Calculated properties

Task: estimate the rev-vdW-DF2 result for the band of the bend of OH bonded to Si (2 modes per cell) at the reacting site after the step O-MoCl4* + H2O → O-MoCl3(OH)* + HCl (earlier: MoCl5 binds at O-H and loses Cl as HCl) on α-cristobalite SiO2(101) with 4.9 single silanols per nm² (1.6 nm² cell) (remark: not checked against measurements; the product may have lower forms).
Answer: absolute IR intensity A per cell (E-field perpendicular to the surface) 120 km/mol

Q: What does PBEsol give for the band of the bend of SiH bonded to Ge and two Si (2 modes per cell) at the reacting site before the step SiH2Cl2(g) → SiH2Cl* + Cl* (at two bonded surface atoms (bare Ge and bare Ge)) on H-terminated Si(110) (apart from the reaction site) (supercell cross-section 1.3 nm²) (remark: not checked against measurements)?
A: The absolute IR intensity A per cell (E-field perpendicular to the surface) is 1.0 km/mol.